Calculated properties

With PBEsol, we obtain for NiAs-type CuSn (P63/mmc) ((10-10)-plane biaxial strain: -1.2%) (remark: without LO-TO splitting) an ω_max(Γ) of 251 cm⁻¹.
With HSE06, we obtain for MnCs2Cl4Br2 (I4/mmm) (remark: without LO-TO splitting) an ω_max(Γ) of 348 cm⁻¹.
Calculations on TiS (titanium monosulfide) (P-6m2) with PBEsol (remark: without LO-TO splitting) yield an ω_max(Γ) of 388 cm⁻¹.
With r2SCAN, we obtain for PbSnSi2O8 (Cmmm) (remark: without LO-TO splitting) an ω_max(Γ) of 825 cm⁻¹.
With PBEsol, we obtain for MgIn2SiO6 (R-3) (remark: without LO-TO splitting) an ω_max(Γ) of 718 cm⁻¹.
With HSE06+D3, we obtain for AgC2N3 (Cmcm) (remark: without LO-TO splitting) an ω_max(Γ) of 2486 cm⁻¹.
Calculations on AgAuCl6 (R-3) ((0001)-plane biaxial strain: -0.5%) with PBEsol+D3(BJ)-ATM (remark: without LO-TO splitting) yield an ω_max(Γ) of 315 cm⁻¹.
With SevenNet-0 (machine-learned potential), we obtain for AlZn3 (C2/m) (remark: without LO-TO splitting) an ω_max(Γ) of 199 cm⁻¹.